DFT results

Within r2SCAN, a neutral copper monovacancy in A-site-ordered perovskite LaFe4Cu3O12 (40-atom simulation cell, with respect to the elemental phases) (remark: doubtful) is found to have a ΔE_f of 2.8 eV.
Neutral antisite tantalum on the zirconium sublattice in a sheet of Zr2TaS6 (27-atom simulation cell, with respect to the elemental phases) was studied in r²SCAN+SOC (remark: doubtful: it includes the strain energy of another functional's geometry), where its ΔE_f equals 2.0 eV.
a cubic TiMnRuSn(110) slab in F-43m (film 4.3 angstroms in thickness) was studied in PBEsol (remark: doubtful), where its mean nearest-neighbor separation equals 2.488 Å, its film thickness measured between the outermost atomic centers equals 2.994 Å and its closest atom–atom distance equals 2.409 Å.
Within PBEsol, tetragonal MgLaZn2In in I-4m2 is found to have an electronic DOS in a window of about ±0.4 eV centered on the Fermi energy of 0.568 states/eV per atom.
Aluminum on the silicon site (site 1 of 2) in monoclinic PtPdSi2 in P2_1/m (with 25% aluminum and -2% equibiaxial strain parallel to (100) in the ordered crystal's frame) was studied in LDA, where its electronic DOS in a window of about ±0.4 eV centered on the Fermi energy equals 0.219 states/eV per atom.
Within SCAN+rVV10, a neutral C interstitial in YGe in C2/c (32-atom cell) is found to have an electronic DOS in a window of about ±0.4 eV centered on the Fermi energy of 0.526 states/eV per atom.
Within AM05, bismuth on the selenium site (site 1 of 3) in orthorhombic Cu3SbSe4 in Pmn2_1 (sublattice concentration 1/16) (remark: doubtful: it includes the strain energy of another functional's geometry) is found to have a substitution energy E_sub of 1.0 eV.
Within PBEsol, tetragonal CaMgMo2O8 in P422 is found to have an E_f of -2.4 eV per atom.
an orthorhombic AuAg(001) slab in Pmma (film 20.0 angstroms in thickness) was studied in vdW-DF-cx (remark: doubtful: it includes the strain energy of another functional's geometry), where its E_surf equals 1.4 J/m2.
Yttrium on the lanthanum site (next to 4 Ag, 6 La and 4 Zn) in tetragonal La4AgZn3 in P4/mmm (sublattice concentration 1/16) was studied in r2SCAN, where its electronic DOS in a window of about ±0.4 eV centered on the Fermi energy equals 0.904 states/eV per atom.
Within SOGGA11, Cd substituting for In (site 1 of 2) in Zr5AgIn4 in P4/mmm (1 in 16) is found to have an electronic DOS in a window of about ±0.4 eV centered on the Fermi energy of 0.691 states/eV per atom.
Within optB88-vdW, a (001) film of La2Ni3Si2 (about 12 Å thick (on the ordered crystal's own axes), with Pt for the outermost Ni) is found to have an electronic DOS in a window of about ±0.2 eV centered on the Fermi energy of 0.635 states/eV per atom.